Calculated properties

formula, space group, system, method, energy relative to the unstrained cell [meV/atom], shear stress [GPa]
Ba4MgAgSn4, Cm, +4.5% shear strain between [100] and [010], MACE-MPA-0 (machine-learned potential), 3.564, 0.717